{"compound": "rutile GeO2 (P42/mnm) with W/(W+Ge) = 6.25% (2.2×10²¹ cm⁻³)", "system": "periodic neutral doping, host r2SCAN lattice, site symmetry 2/m 2/m 2/m, without spin-orbit coupling", "method": "LAK on r2SCAN geometries", "remark": "not checked against measurements; another form is close in energy, and other methods may prefer it", "theoretical mean energy of the lowest majority-spin W d level in the gap (above the valence band edge) [eV]": 1.77, "theoretical bottom of the lowest majority-spin W d level in the gap (above the valence band edge) [eV]": 1.68, "theoretical top of the lowest majority-spin W d level in the gap (above the valence band edge) [eV]": 1.85, "filling of the lowest majority-spin W d level in the gap [%]": 100, "share on W of the lowest majority-spin W d level in the gap [%]": 78}